PBEsol run on monoclinic YPtSi₂ in #11, neutral Vac_Si (4-fold site), 32 atoms/cell finished: density of states within about 0.4 eV of the Fermi energy = 0.383 states/eV per atom
EV93 run on orthorhombic Mg₂GaSbN₄ in #31, Au_Mg, sublattice concentration 1/8 finished: net spin magnetic moment per cell = 0.998 μB, largest single-site spin moment (m_max) = 0.312 μB
HSE06 run on tetragonal Ga₂GeTe in #122, (110)-oriented surface, thickness t = 8.4 Å finished: average nearest-neighbor distance ⟨dNN⟩ = 2.514 Å, height difference between the highest and lowest nuclei in the film = 7.273 Å, shortest interatomic distance = 2.434 Å
LDA run on TiCo3Al2 in P4/mmm, (110) surface, 4.1 Å film finished: total magnetic moment per atom = 0.02 μB/atom
SevenNet-0 (machine-learned potential) run on tetragonal Sc₄TiN₄ in #87, Zr_Sc, sublattice concentration 1/16 finished: substitutional energy = 0.46 eV
r2SCAN+D3(BJ) run on hexagonal Ta₂WVS₈ in #187, Bi_S (site 4 of 4), sublattice concentration 1/24 finished: density of states within about 0.4 eV of the Fermi energy = 0.449 states/eV per atom, largest single-site spin moment (m_max) = 1.011 μB
PBEsol run on MgHgSn2P4 in I-4, Ge substituting for P, 1 in 16 finished: substitutional energy = 1.13 eV
HSE12s run on tetragonal Ba₁₂Al₂Zn in #87 finished: density of states within about 0.4 eV of the Fermi energy = 0.992 states/eV per atom, mixing enthalpy with respect to I4/m Ba₄Al and I4/m Ba₄Zn = -4.004 meV atom⁻¹
LDA run on SrMgZn2Ge2 in P-3m1 finished: theoretical energy gap = 0.00 eV
r2SCAN run on trigonal Cu₂HfP₂ in #164, Ta_Hf, sublattice concentration 1/6 finished: substitutional energy = 2.14 eV
mBEEF run on InGa7Sb8 in Cm, As substituting for Sb (site 8 of 8), 1 in 24 (remark: doubtful: it includes the strain energy of another functional's geometry) finished: substitutional energy = -0.18 eV
PBEsol run on wurtzite indium nitride, neutral Vac_In, 36-atom supercell, In-rich conditions finished: formation energy = 6.56 eV
HSE06 run on orthorhombic CuBiHfS₄ in #74 finished: theoretical widest band gap in the vicinity of the Fermi level = 1.180 eV, theoretical energy separation between the highest filled and lowest empty states = 1.180 eV
r2SCAN run on Y3CoAl3Sn2 in P-62m, (10-10) surface, 12.4 Å film finished: theoretical energy gap = 0.00 eV
PBEsol run on monoclinic NbPtGe in #11 finished: frequency of the lowest Γ-point optical mode (negative values denote imaginary frequencies) = 54.09 cm-1
r2SCAN+rVV10 run on rhombohedral V₃Cr₄ in #160, (11-20)-oriented surface, thickness t = 8.1 Å finished: density of states within about 0.2 eV of the Fermi energy = 0.923 states/eV per atom